First-principles data

| formula | space group | system | method | length of the most stretched Ga–Sb bond at 0% shear strain [Å] | length of the most stretched Ga–Sb bond at 1.4% shear strain [Å] | length of the most stretched Ga–Sb bond at 3.5% shear strain [Å] | length of the most stretched Ga–Sb bond at 7% shear strain [Å] | length of the most stretched Ga–Sb bond at 10.5% shear strain [Å] | length of the most stretched Ga–Sb bond at 14% shear strain [Å] |
|---|---|---|---|---|---|---|---|---|---|
| cubic gallium antimonide | F-43m | (111)[11-2] shear test under a steady hydrostatic tensile preload of 2 GPa, otherwise free to deform, stress and strain zeroed after preloading | DFT (r2SCAN) | 2.694 | 2.694 | 2.696 | 2.700 | 2.707 | 2.716 |